compound & symmetry & system & theory & remark & result \\
\hline
monoclinic zirconium(IV) oxide & #14 & complex formed by a chlorine substitutional on oxygen and a magnesium substitutional on zirconium ($\mathrm{Cl_{O}}$–$\mathrm{Mg_{Zr}}$), charge -2, spin 1/2, on the O site with 3 Zr at a mean 2.09 Å, about C1 symmetry, nucleus: Zr with 6 O at 2.12 to 2.29 Å and 1 Cl at 2.48 Å, with the most spin & PBEsol on HSE06 geometries & not checked against measurements & e²qQ/h (⁹¹Zr) -14.6 MHz \\
HfZrO$_4$ (hafnium zirconate) & #7 & complex formed by an aluminum substitutional on hafnium and an yttrium substitutional on hafnium ($\mathrm{Al_{Hf}}$–$\mathrm{Y_{Hf}}$), polar orthorhombic phase, Hf and Zr in alternate (001) planes, charge -1, spin 1/2, about C1 symmetry, nucleus: Zr with 7 O at 2.02 to 2.33 Å, 2.33 Å from the atom with the most spin & DD-PBE0 on HSE06 geometries & this charge is never the stable one & e²qQ/h (⁹¹Zr) -42.9 MHz; N↑ − N↓ in the atom's Voronoi cell -0.007 electrons \\